Simulation summary

HSE06 with spin-orbit coupling where it matters, averaged at 300 K, over all directions run on CdBeSe2 (Pna21) finished: average hole effective mass (HSE06) = 0.71 m0